When vacancy-mediated migration of silver in RuSi (space group Pm-3m, no. 221) (on the Si sublattice, in a pair with one Si vacancy) is calculated with optB86b-vdW on r2SCAN geometries (remark: not checked against measurements; may not be converged with the cell's size), the solute-vacancy binding energy (positive if they attract) is -0.19 eV.